* orthorhombic CaB₂S₄ (Pbcn, #60): r²SCAN volume 20.5 Å³ per atom
* V2CoNi9 (P4/mmm): r²SCAN volume 10.8 Å³ per atom
* Ca2Zn2In (Immm): r²SCAN volume 24.2 Å³ per atom
* Fe2RhPt (Pmmm): r²SCAN volume 13.5 Å³ per atom